First-principles data

r2SCAN + Boltzmann transport with a constant mean free path predicts that Ca1 Ni4 Sn2 (I4/mcm) (r²SCAN geometry) (remark: not checked against measurements) has an orbital magnetoresistance with the field perpendicular to the current (three-axis average, field × mean free path = 100 T nm) of 3.5 %, an orbital magnetoresistance with the field perpendicular to the current (three-axis average, field × mean free path = 1000 T nm) of 57 %, a longitudinal orbital magnetoresistance Δρ/ρ at Bℓ = 100 T nm, averaged over three axes of 1.6 % and a longitudinal orbital magnetoresistance Δρ/ρ at Bℓ = 1000 T nm, averaged over three axes of 26 %.

LAK + Boltzmann transport with a constant mean free path predicts that Ir1 Mg3 (P63/mmc) (r²SCAN geometry) (remark: not checked against measurements) has an orbital magnetoresistance with the field perpendicular to the current (three-axis average, field × mean free path = 100 T nm) of 1.2 %, an orbital magnetoresistance with the field perpendicular to the current (three-axis average, field × mean free path = 1000 T nm) of 29 %, a longitudinal orbital magnetoresistance Δρ/ρ at Bℓ = 100 T nm, averaged over three axes of 0.79 % and a longitudinal orbital magnetoresistance Δρ/ρ at Bℓ = 1000 T nm, averaged over three axes of 14 %.

r2SCAN + Boltzmann transport with a constant mean free path gives Ga3 Pd5 (Pbam) (r²SCAN geometry, c < a < b setting) (remark: not checked against measurements) an orbital magnetoresistance with the field perpendicular to the current (three-axis average, field × mean free path = 100 T nm) of 2.4 %, an orbital magnetoresistance with the field perpendicular to the current (three-axis average, field × mean free path = 1000 T nm) of 51 %, a longitudinal orbital magnetoresistance Δρ/ρ at Bℓ = 100 T nm, averaged over three axes of 1.5 % and a longitudinal orbital magnetoresistance Δρ/ρ at Bℓ = 1000 T nm, averaged over three axes of 23 %.

LAK + Boltzmann transport with a constant mean free path predicts that Ba1 Pt5 (P6/mmm) (r²SCAN geometry) (remark: not checked against measurements) has an orbital magnetoresistance with the field perpendicular to the current (three-axis average, field × mean free path = 100 T nm) of 3.2 %, an orbital magnetoresistance with the field perpendicular to the current (three-axis average, field × mean free path = 1000 T nm) of 59 %, a longitudinal orbital magnetoresistance Δρ/ρ at Bℓ = 100 T nm, averaged over three axes of 1.3 % and a longitudinal orbital magnetoresistance Δρ/ρ at Bℓ = 1000 T nm, averaged over three axes of 14 %.

HSE06 + Boltzmann transport with a constant mean free path predicts that Au2 In2 Sr1 (Pnma) (r2SCAN-relaxed structure, b < a < c) (remark: not checked against measurements) has an orbital magnetoresistance with the field perpendicular to the current (three-axis average, field × mean free path = 100 T nm) of 5.6 %, an orbital magnetoresistance with the field perpendicular to the current (three-axis average, field × mean free path = 1000 T nm) of 110 %, a longitudinal orbital magnetoresistance Δρ/ρ at Bℓ = 100 T nm, averaged over three axes of 2.9 % and a longitudinal orbital magnetoresistance Δρ/ρ at Bℓ = 1000 T nm, averaged over three axes of 35 %.

LAK + Boltzmann transport with a constant mean free path gives MgCu2-type SrPt2 (r²SCAN geometry) (remark: not checked against measurements) an orbital magnetoresistance with the field perpendicular to the current (three-axis average, field × mean free path = 100 T nm) of 1.4 %, an orbital magnetoresistance with the field perpendicular to the current (three-axis average, field × mean free path = 1000 T nm) of 52 %, a longitudinal orbital magnetoresistance Δρ/ρ at Bℓ = 100 T nm, averaged over three axes of 0.76 % and a longitudinal orbital magnetoresistance Δρ/ρ at Bℓ = 1000 T nm, averaged over three axes of 18 %.

r2SCAN + Boltzmann transport with a constant mean free path predicts that In1 Li2 Pt1 (F-43m) (r²SCAN geometry) (remark: not checked against measurements) has an orbital magnetoresistance with the field perpendicular to the current (three-axis average, field × mean free path = 100 T nm) of 0.36 %, an orbital magnetoresistance with the field perpendicular to the current (three-axis average, field × mean free path = 1000 T nm) of 17 %, a longitudinal orbital magnetoresistance Δρ/ρ at Bℓ = 100 T nm, averaged over three axes of 0.20 % and a longitudinal orbital magnetoresistance Δρ/ρ at Bℓ = 1000 T nm, averaged over three axes of 6.9 %.

LAK + Boltzmann transport with a constant mean free path predicts that tr6-CaGe2 (r²SCAN geometry) (remark: not checked against measurements) has an orbital magnetoresistance with the field perpendicular to the current (three-axis average, field × mean free path = 100 T nm) of 2.8 %, an orbital magnetoresistance with the field perpendicular to the current (three-axis average, field × mean free path = 1000 T nm) of 120 %, a longitudinal orbital magnetoresistance Δρ/ρ at Bℓ = 100 T nm, averaged over three axes of 0.82 % and a longitudinal orbital magnetoresistance Δρ/ρ at Bℓ = 1000 T nm, averaged over three axes of 18 %.

HSE06 + Boltzmann transport with a constant mean free path gives ZrRhP (Pnma) (r2SCAN structure, axes b < a < c) (remark: not checked against measurements; its Fermi surface is small, so slight doping could change this greatly; this method found a gap on its coarse mesh, which may be false) an orbital magnetoresistance with the field perpendicular to the current (three-axis average, field × mean free path = 100 T nm) of 9.4 %, an orbital magnetoresistance with the field perpendicular to the current (three-axis average, field × mean free path = 1000 T nm) of 370 %, a longitudinal orbital magnetoresistance Δρ/ρ at Bℓ = 100 T nm, averaged over three axes of 1.3 % and a longitudinal orbital magnetoresistance Δρ/ρ at Bℓ = 1000 T nm, averaged over three axes of 13 %.

HSE06 + Boltzmann transport with a constant mean free path gives CsCl-type LaZn (r²SCAN geometry) (remark: not checked against measurements; the lattice has imaginary phonons at 295 K in one or more functionals) an orbital magnetoresistance with the field perpendicular to the current (three-axis average, field × mean free path = 100 T nm) of 0.50 %, an orbital magnetoresistance with the field perpendicular to the current (three-axis average, field × mean free path = 1000 T nm) of 12 %, a longitudinal orbital magnetoresistance Δρ/ρ at Bℓ = 100 T nm, averaged over three axes of 0.18 % and a longitudinal orbital magnetoresistance Δρ/ρ at Bℓ = 1000 T nm, averaged over three axes of 3.1 %.

r2SCAN + Boltzmann transport with a constant mean free path predicts that SrRu2As2 (I4/mmm) (r2SCAN structure) (remark: not checked against measurements) has an orbital magnetoresistance with the field perpendicular to the current (three-axis average, field × mean free path = 100 T nm) of 0.46 %, an orbital magnetoresistance with the field perpendicular to the current (three-axis average, field × mean free path = 1000 T nm) of 18 %, a longitudinal orbital magnetoresistance Δρ/ρ at Bℓ = 100 T nm, averaged over three axes of 0.076 % and a longitudinal orbital magnetoresistance Δρ/ρ at Bℓ = 1000 T nm, averaged over three axes of 2.0 %.

r2SCAN+SOC + Boltzmann transport with a constant mean free path gives Pt3 Ta1 (Pmmn) (r2SCAN-relaxed structure, a < c < b) (remark: not checked against measurements) an orbital magnetoresistance with the field perpendicular to the current (three-axis average, field × mean free path = 100 T nm) of 1.2 %, an orbital magnetoresistance with the field perpendicular to the current (three-axis average, field × mean free path = 1000 T nm) of 33 %, a longitudinal orbital magnetoresistance Δρ/ρ at Bℓ = 100 T nm, averaged over three axes of 0.31 % and a longitudinal orbital magnetoresistance Δρ/ρ at Bℓ = 1000 T nm, averaged over three axes of 7.2 %.

LAK + Boltzmann transport with a constant mean free path predicts that C49 TiSi2 (Cmcm) (r2SCAN-relaxed structure, a < c < b) (remark: not checked against measurements) has an orbital magnetoresistance with the field perpendicular to the current (three-axis average, field × mean free path = 100 T nm) of 2.3 %, an orbital magnetoresistance with the field perpendicular to the current (three-axis average, field × mean free path = 1000 T nm) of 59 %, a longitudinal orbital magnetoresistance Δρ/ρ at Bℓ = 100 T nm, averaged over three axes of 1.5 % and a longitudinal orbital magnetoresistance Δρ/ρ at Bℓ = 1000 T nm, averaged over three axes of 33 %.

HSE06 + Boltzmann transport with a constant mean free path predicts that La2 Rh3 Si5 (Ibam) (r²SCAN geometry, c < a < b setting) (remark: not checked against measurements) has an orbital magnetoresistance with the field perpendicular to the current (three-axis average, field × mean free path = 100 T nm) of 5.7 %, an orbital magnetoresistance with the field perpendicular to the current (three-axis average, field × mean free path = 1000 T nm) of 110 %, a longitudinal orbital magnetoresistance Δρ/ρ at Bℓ = 100 T nm, averaged over three axes of 2.7 % and a longitudinal orbital magnetoresistance Δρ/ρ at Bℓ = 1000 T nm, averaged over three axes of 34 %.

r2SCAN+SOC + Boltzmann transport with a constant mean free path gives Ca2 Cu2 Ga1 (Immm) (crystal structure from r²SCAN, cell edges a, b, c in order of increasing length) (remark: not checked against measurements) an orbital magnetoresistance with the field perpendicular to the current (three-axis average, field × mean free path = 100 T nm) of 1.7 %, an orbital magnetoresistance with the field perpendicular to the current (three-axis average, field × mean free path = 1000 T nm) of 51 %, a longitudinal orbital magnetoresistance Δρ/ρ at Bℓ = 100 T nm, averaged over three axes of 0.80 % and a longitudinal orbital magnetoresistance Δρ/ρ at Bℓ = 1000 T nm, averaged over three axes of 18 %.

HSE06 + Boltzmann transport with a constant mean free path predicts that As4 Rh6 Sr1 (P-6m2) (r²SCAN geometry) (remark: not checked against measurements) has an orbital magnetoresistance with the field perpendicular to the current (three-axis average, field × mean free path = 100 T nm) of 1.3 %, an orbital magnetoresistance with the field perpendicular to the current (three-axis average, field × mean free path = 1000 T nm) of 41 %, a longitudinal orbital magnetoresistance Δρ/ρ at Bℓ = 100 T nm, averaged over three axes of 0.74 % and a longitudinal orbital magnetoresistance Δρ/ρ at Bℓ = 1000 T nm, averaged over three axes of 17 %.